[Hartree-Fock] zinc telluride (space group P4₂/mnm), [110], [001] shear strain component = +1.5%: strong optical absorption onset E_onset at 10 μm⁻¹ = 8.467 eV, spectral reflectance at 589 nm = 10.85 %, refractive index at 589 nm = 1.982, absorption index k at 589 nm = 0.000, refractive index at 193 nm = 2.275, absorption index k at 193 nm = 0.000; vs experimental value: unstrained ZnTe (F-43m): refractive index = 2.7 (n_infinity, electronic long-wavelength limit)
[hybrid DFT (HSE06)] InNbP₂O₈ (space group C2/m), under 6 GPa pressure: strong optical absorption onset E_onset at 10 μm⁻¹ = 2.309 eV, spectral reflectance at 589 nm = 15.49 %, refractive index at 589 nm = 2.292, absorption index k at 589 nm = 0.102, refractive index at 193 nm = 1.873, absorption index k at 193 nm = 0.977
[rSCAN] ytterbium borate (space group R3̄c): strong optical absorption onset E_onset at 10 μm⁻¹ = 7.160 eV, spectral reflectance at 589 nm = 8.128 %, refractive index at 589 nm = 1.798, absorption index k at 589 nm = 0.000, refractive index at 193 nm = 2.167, absorption index k at 193 nm = 0.015; vs experimental value: YbBO3 (phase not stated): refractive index = 1.812 (at 589 nm, middle principal value)
[hybrid DFT (HSE06)] LaYbH2O4 (space group Pm), -2.4% biaxial strain in the (100) plane: strong optical absorption onset E_onset at 10 μm⁻¹ = 6.639 eV, spectral reflectance at 589 nm = 8.657 %, refractive index at 589 nm = 1.834, absorption index k at 589 nm = 0.000, refractive index at 193 nm = 2.249, absorption index k at 193 nm = 0.078
[hybrid DFT (HSE06)] Bi₃O₄At (space group P4/mmm): strong optical absorption onset E_onset at 10 μm⁻¹ = 3.327 eV, spectral reflectance at 589 nm = 22.16 %, refractive index at 589 nm = 2.778, absorption index k at 589 nm = 0.035, refractive index at 193 nm = 2.068, absorption index k at 193 nm = 1.930
[mBJ] ordered Si₀.₅Ge₀.₅O₂ (space group I4̄): strong optical absorption onset E_onset at 10 μm⁻¹ = 8.706 eV, spectral reflectance at 589 nm = 2.842 %, refractive index at 589 nm = 1.405, absorption index k at 589 nm = 0.000, refractive index at 193 nm = 1.494, absorption index k at 193 nm = 0.000
[DFT (r2SCAN)] ordered In₀.₂₅Al₀.₇₅Sb₀.₆₂₅As₀.₃₇₅ (space group P3m1), -0.5% (0001) biaxial strain: strong optical absorption onset E_onset at 10 μm⁻¹ = 2.490 eV, spectral reflectance at 589 nm = 33.82 %, refractive index at 589 nm = 3.767, absorption index k at 589 nm = 0.208, refractive index at 193 nm = 1.075, absorption index k at 193 nm = 2.395
[DFT-PBEsol] stillwellite-type barium borophosphate: strong optical absorption onset E_onset at 10 μm⁻¹ = 6.967 eV, spectral reflectance at 589 nm = 7.756 %, refractive index at 589 nm = 1.772, absorption index k at 589 nm = 0.000, refractive index at 193 nm = 2.115, absorption index k at 193 nm = 0.009
[DFT (r2SCAN)] Cs₂NaRhF₆ (space group Fm3̄m): strong optical absorption onset E_onset at 10 μm⁻¹ = 5.601 eV, spectral reflectance at 589 nm = 6.227 %, refractive index at 589 nm = 1.665, absorption index k at 589 nm = 0.000, refractive index at 193 nm = 2.169, absorption index k at 193 nm = 0.023
[rMGGAC] cubic potassium niobate, +1% strain applied along the [001] axis: strong optical absorption onset E_onset at 10 μm⁻¹ = 2.970 eV, spectral reflectance at 589 nm = 18.79 %, refractive index at 589 nm = 2.530, absorption index k at 589 nm = 0.000, refractive index at 193 nm = 0.781, absorption index k at 193 nm = 0.460; vs experimental value: unstrained KNbO3 (Amm2): refractive index = 2.3
[hybrid DFT (HSE06)] Al₃BNP₃ (space group Cm), (010)-plane biaxial strain: +2%, cell clamped out of plane: strong optical absorption onset E_onset at 10 μm⁻¹ = 3.076 eV, spectral reflectance at 589 nm = 26.67 %, refractive index at 589 nm = 3.134, absorption index k at 589 nm = 0.081, refractive index at 193 nm = 2.433, absorption index k at 193 nm = 2.709
[GW (G₀W₀@r2SCAN)] NaVBr₆ (space group F4̄3m): strong optical absorption onset E_onset at 10 μm⁻¹ = 2.058 eV, spectral reflectance at 589 nm = 37.80 %, refractive index at 589 nm = 4.079, absorption index k at 589 nm = 0.659, refractive index at 193 nm = 1.578, absorption index k at 193 nm = 1.180
[DFT (r2SCAN)] Zr2N2Te (space group Immm), +3% biaxial strain in the (001) plane, other dimensions held: strong optical absorption onset E_onset at 10 μm⁻¹ = 2.422 eV, spectral reflectance at 589 nm = 33.16 %, refractive index at 589 nm = 3.709, absorption index k at 589 nm = 0.150, refractive index at 193 nm = 2.058, absorption index k at 193 nm = 1.601
[DFT (r2SCAN)] ordered Mg₀.₅Hg₀.₅Se₀.₇₅S₀.₂₅ (space group Pm): strong optical absorption onset E_onset at 10 μm⁻¹ = 2.210 eV, spectral reflectance at 589 nm = 23.34 %, refractive index at 589 nm = 2.805, absorption index k at 589 nm = 0.399, refractive index at 193 nm = 2.300, absorption index k at 193 nm = 1.441
[HSE12s] Y₅AgSe₈ (space group I4̄), [001], [100] shear strain component = +3.38%: strong optical absorption onset E_onset at 10 μm⁻¹ = 2.977 eV, spectral reflectance at 589 nm = 26.78 %, refractive index at 589 nm = 3.145, absorption index k at 589 nm = 0.000, refractive index at 193 nm = 1.956, absorption index k at 193 nm = 1.997
[RS-DDH] CsAgCdS2 (space group I-4m2): strong optical absorption onset E_onset at 10 μm⁻¹ = 3.443 eV, spectral reflectance at 589 nm = 16.52 %, refractive index at 589 nm = 2.369, absorption index k at 589 nm = 0.001, refractive index at 193 nm = 2.416, absorption index k at 193 nm = 1.107